Calculated properties

Mn5Co2 (#166) by r²SCAN => formation energy -0.13 eV/atom